crystal & symmetry & method & result \\
\hline
Ca$_{2}$Pd$_{5}$Bi & I4mm, no. 107 & r2SCAN & plasma frequency 3.74 eV; Fermi velocity v$_{F}$ (rms) 4.41 ×10⁵ m/s; resistivity–mean free path product (ρλ) 16.7 ×10⁻¹⁶ Ω m²; minimum plasma energy ħω_p 3.67 eV; maximum Drude plasma frequency 3.89 eV; resistivity scaling figure of merit ρλ for the best axis 16.2 ×10⁻¹⁶ Ω m² \\
Sc$_{3}$NiAl$_{2}$ & P4/mmm, no. 123 & r2SCAN & plasma frequency 3.54 eV; Fermi velocity v$_{F}$ (rms) 4.48 ×10⁵ m/s; resistivity–mean free path product (ρλ) 18.5 ×10⁻¹⁶ Ω m²; minimum plasma energy ħω_p 2.98 eV; maximum Drude plasma frequency 3.79 eV; resistivity scaling figure of merit ρλ for the best axis 16.4 ×10⁻¹⁶ Ω m² \\
Sc3Pd12Cu & P4/mmm & r2SCAN & plasma frequency 3.81 eV; Fermi velocity v$_{F}$ (rms) 3.11 ×10⁵ m/s; resistivity–mean free path product (ρλ) 13.8 ×10⁻¹⁶ Ω m²; minimum plasma energy ħω_p 2.91 eV; maximum Drude plasma frequency 4.19 eV; resistivity scaling figure of merit ρλ for the best axis 11.8 ×10⁻¹⁶ Ω m² \\
Hf$_{2}$IrAu$_{3}$ & P4mm, no. 99 & r2SCAN & plasma frequency 3.54 eV; Fermi velocity v$_{F}$ (rms) 4.47 ×10⁵ m/s; resistivity–mean free path product (ρλ) 18.4 ×10⁻¹⁶ Ω m²; minimum plasma energy ħω_p 2.20 eV; maximum Drude plasma frequency 4.05 eV; resistivity scaling figure of merit ρλ for the best axis 14.5 ×10⁻¹⁶ Ω m² \\
Ca$_{6}$Bi$_{2}$NS & Fm$\bar{3}$m, no. 225 & r²SCAN+rVV10 & plasma frequency 2.68 eV; Fermi velocity v$_{F}$ (rms) 4.63 ×10⁵ m/s; resistivity–mean free path product (ρλ) 32.8 ×10⁻¹⁶ Ω m² \\
FeTaNb$_{2}$Se$_{10}$ & Pm, no. 6 & r²SCAN+rVV10 & plasma frequency 1.54 eV; Fermi velocity v$_{F}$ (rms) 2.62 ×10⁵ m/s; resistivity–mean free path product (ρλ) 59.3 ×10⁻¹⁶ Ω m²; minimum plasma energy ħω_p 0.40 eV; maximum Drude plasma frequency 2.53 eV; resistivity scaling figure of merit ρλ for the best axis 22.4 ×10⁻¹⁶ Ω m² \\
Ir2InGa & P4/mmm & r2SCAN & plasma frequency 6.24 eV; Fermi velocity v$_{F}$ (rms) 8.98 ×10⁵ m/s; resistivity–mean free path product (ρλ) 11.8 ×10⁻¹⁶ Ω m²; minimum plasma energy ħω_p 5.90 eV; maximum Drude plasma frequency 6.85 eV; resistivity scaling figure of merit ρλ for the best axis 8.81 ×10⁻¹⁶ Ω m² \\
Sr2CaCu3O6 & P4/mmm & r²SCAN+U & plasma frequency 2.12 eV; Fermi velocity v$_{F}$ (rms) 3.00 ×10⁵ m/s; resistivity–mean free path product (ρλ) 47.1 ×10⁻¹⁶ Ω m²; minimum plasma energy ħω_p 0.04 eV; maximum Drude plasma frequency 2.59 eV; resistivity scaling figure of merit ρλ for the best axis 31.4 ×10⁻¹⁶ Ω m² \\
Zr$_{3}$Cu$_{4}$Sn$_{6}$ & I4/mmm, no. 139 & r2SCAN & plasma frequency 3.23 eV; Fermi velocity v$_{F}$ (rms) 5.61 ×10⁵ m/s; resistivity–mean free path product (ρλ) 27.9 ×10⁻¹⁶ Ω m²; minimum plasma energy ħω_p 2.13 eV; maximum Drude plasma frequency 3.65 eV; resistivity scaling figure of merit ρλ for the best axis 22.2 ×10⁻¹⁶ Ω m² \\
Sc$_{8}$PdAu$_{2}$ & C2/m, no. 12 & r2SCAN & plasma frequency 1.07 eV; Fermi velocity v$_{F}$ (rms) 1.53 ×10⁵ m/s; resistivity–mean free path product (ρλ) 71.8 ×10⁻¹⁶ Ω m²; minimum plasma energy ħω_p 0.84 eV; maximum Drude plasma frequency 1.17 eV; resistivity scaling figure of merit ρλ for the best axis 62.1 ×10⁻¹⁶ Ω m² \\
Zr$_{3}$Ni$_{2}$Zn$_{9}$ & Immm, no. 71 & r2SCAN & plasma frequency 3.22 eV; Fermi velocity v$_{F}$ (rms) 3.39 ×10⁵ m/s; resistivity–mean free path product (ρλ) 17.5 ×10⁻¹⁶ Ω m²; minimum plasma energy ħω_p 2.18 eV; maximum Drude plasma frequency 3.67 eV; resistivity scaling figure of merit ρλ for the best axis 13.6 ×10⁻¹⁶ Ω m² \\
CrMnAs$_{2}$ & Pmma, no. 51 & r2SCAN & plasma frequency 3.82 eV; Fermi velocity v$_{F}$ (rms) 5.23 ×10⁵ m/s; resistivity–mean free path product (ρλ) 18.9 ×10⁻¹⁶ Ω m²; minimum plasma energy ħω_p 3.33 eV; maximum Drude plasma frequency 4.08 eV; resistivity scaling figure of merit ρλ for the best axis 16.6 ×10⁻¹⁶ Ω m² \\